Computed values

r2SCAN+D3(BJ) gives orthorhombic WMo3S6Se2 in Imm2 a reciprocal of the direction-averaged inverse hole effective mass of 0.759 m_e.

SCAN predicts that rhombohedral LiGaMn2O6 in R3 (ferromagnetically ordered) has a reciprocal of the direction-averaged inverse hole effective mass of 3.524 m_e and a max. atomic spin moment ms of 2.760 Bohr magnetons.

DFT (LDA) gives chalcopyrite silver gallium diselenide in I-42d (remark: doubtful: the gap is so narrow that the bands may be inverted) a reciprocal of the direction-averaged inverse hole effective mass of 0.094 m_e.

DFT-PBEsol predicts that tetragonal Ba3ZrSn2O9 in P4/mmm (at 3 gigapascals) has a reciprocal of the direction-averaged inverse hole effective mass of 1.786 m_e.

LAK predicts that Rh4BiP3S4 in P1 (P1 order with 42% unlike pairs) has a reciprocal of the direction-averaged inverse hole effective mass of 0.533 m_e.

hybrid DFT (HSE06) predicts that CsRb3Gd4O8 in R-3m has a reciprocal of the direction-averaged inverse hole effective mass of 1.013 m_e, a VRH shear modulus G of 45.10 GPa, a VRH-averaged elastic modulus E of 114.1 GPa, a C11 of 181.6 GPa, a C12 of 53.79 GPa and a C13 of 32.30 GPa.

WC predicts that PbCd3SeTe3 in Pmm2 (+1% biaxial strain in the (001) plane, other dimensions held) (remark: doubtful) has a reciprocal of the direction-averaged inverse hole effective mass of 0.870 m_e.

DFT-PBEsol predicts that cubic Ba2BiTaO6 in Fm-3m (at 5 GPa) has a reciprocal of the direction-averaged inverse hole effective mass of 0.346 m_e.

HSE06+D3 gives Xe in Im-3m (remark: doubtful) a reciprocal of the direction-averaged inverse hole effective mass of 2.066 m_e.

DFT-PBEsol predicts that monoclinic LuScC3N6 in Cm has a reciprocal of the direction-averaged inverse hole effective mass of 1.228 m_e and a median optical excitation energy of 6.081 eV.

rev-vdW-DF2 gives monoclinic SbAs3Se6 in P2_1/m (ε_[100] = +1.6%, uniaxial) a reciprocal of the direction-averaged inverse hole effective mass of 0.528 m_e, a strain-induced change in total energy of 0.651 meV/atom and a σ (uniaxial, tension positive) of 0.535 GPa.

mTASK predicts that GeTeF6 in R-3 (at 5 GPa) has a reciprocal of the direction-averaged inverse hole effective mass of 0.486 m_e.

TASK predicts that trigonal BaZnS2O8 in P-3 has a reciprocal of the direction-averaged inverse hole effective mass of 1.847 m_e.

r2SCAN+D3(BJ) gives C12H12N2Te2 in P-1 (at 4 GPa) a reciprocal of the direction-averaged inverse hole effective mass of 0.803 m_e.

DFT (LDA) predicts that tetragonal MgAl2GeN4 in I-42m (remark: doubtful) has a reciprocal of the direction-averaged inverse hole effective mass of 0.729 m_e.

EV93 predicts that trigonal CaB2O3F2 in P31m has a reciprocal of the direction-averaged inverse hole effective mass of 1.760 m_e.

DFT (r2SCAN) gives α-strontium metasilicate (ε_[010] = +2.4%, uniaxial) (remark: doubtful) a reciprocal of the direction-averaged inverse hole effective mass of 4.795 m_e.

r2SCAN+D3(BJ) gives Ga5Al3Se7S in P3m1 a reciprocal of the direction-averaged inverse hole effective mass of 0.602 m_e.

r2SCAN+D3(BJ) gives C2H6O2 in P212121 a reciprocal of the direction-averaged inverse hole effective mass of 5.192 m_e.

r2SCAN+D3(BJ) predicts that monoclinic C3H5AuIN in P2_1/m (remark: doubtful) has a reciprocal of the direction-averaged inverse hole effective mass of 1.717 m_e.

DFT (r2SCAN) predicts that TiNiGe half-Heusler (uniaxial [111] strain of +2.4%, laterally clamped) has a reciprocal of the direction-averaged inverse hole effective mass of 0.792 m_e, a strain-induced change in total energy of 7.559 meV/atom and a σ (uniaxial, tension positive) of 6.665 GPa.

r2SCAN+D3(BJ) gives triclinic C6H8Ga2O4 in P-1 (remark: doubtful) a reciprocal of the direction-averaged inverse hole effective mass of 1.262 m_e.

PBEsol+D3 gives Sr4SeTe3 in Cmmm (+1.2% uniaxial strain along [100]) a reciprocal of the direction-averaged inverse hole effective mass of 0.374 m_e.

r2SCAN+D4 gives monoclinic C6H8N2O4S in P2_1/m (remark: doubtful) a reciprocal of the direction-averaged inverse hole effective mass of 7.000 m_e.